{"formula": "Pb4Mg2Se5Te", "sg": "P-3m1", "case": "on the lattice of Pb4Cd2Se5Te", "xc": "r2SCAN", "calculated band gap [eV]": 0.8}